{"formula": "ferroelectric orthorhombic HfO2", "case": "defect pair of a Mg substitutional on Hf and a Si substitutional on Hf, charge -1, spin 1/2, about C1 symmetry, nucleus: Hf with 7 O at 2.05 to 2.32 Å, 3.45 Å from the atom with the most spin", "xc": "PBEsol on HSE06 geometries", "remark": "this charge is never the stable one; the electron may be partly the host's own; the isotropic part lacks core polarization", "isotropic hyperfine coupling constant of ¹⁷⁷Hf [MHz]": -6.45, "dipolar ¹⁷⁷Hf hyperfine coupling constant T (A∥ = a_iso + 2T) [MHz]": 0.14}
{"formula": "gaseous ZnMe(OSiMe3)", "case": "name: methyl(trimethylsiloxo)zinc", "xc": "binary-encounter-Bethe (BEB) theory on G0W0 levels//ωB97X-D3(BJ)", "remark": "not checked against measurements", "electron-impact ionisation rate coefficient for Maxwellian electrons at kT = 2 eV [m³/s]": 4e-16, "electron-impact ionisation rate coefficient for Maxwellian electrons at kT = 3 eV [m³/s]": 3.6e-15, "electron-impact ionisation rate coefficient for Maxwellian electrons at kT = 5 eV [m³/s]": 2.5e-14, "electron-impact ionisation rate coefficient for Maxwellian electrons at kT = 10 eV [m³/s]": 1.4e-13}
{"formula": "bixbyite In2O3", "case": "defect pair of a N substitutional on O and an In vacancy defect, 6-fold O-coordinated In site, mean distance 2.19 Å, total magnetic moment 1 μB for q = +1 and 2 μB for q = 0, metastable configuration for q = +1", "xc": "r²SCAN + one-dimensional multiphonon theory with HSE06 coupling", "remark": "one charge is never the lowest (negative U); from an extrapolated curve; other routes probably dominate; such values missed their lab check badly, and real capture can be far faster", "direct multiphonon electron capture cross-section at 300 K, charge state +1 [cm²]": 2.9e-17}
{"formula": "an O vacancy near the interface of HfO2 on Ge(001)", "case": "0.4 Å into the amorphous HfO2 from interface 1, the upper (001) face of Ge against HfO2, at a site bonded to 2 Ge + 1 Hf", "xc": "r²SCAN", "remark": "one site in one model; one charge is only metastable; a nearby site is lower; a lower state of another sort isn't counted; includes a wider rearrangement of the stack; the carrier is trapped on other atoms nearby; a lower structure may be missing; a broken-symmetry spin state; the same calculation in HSE06 missed its lab check", "(+2/+1) charge transition level above the Ge VBM [eV]": -0.28}